With r2SCAN, we obtain for W2Al2S7O (space group Imm2) (remark: doubtful: the cell and its end members may not have kept one structure) a WAlO4–WAlS4 mixing energy (Cmmm endmembers as reference) of 33.20 meV per atom.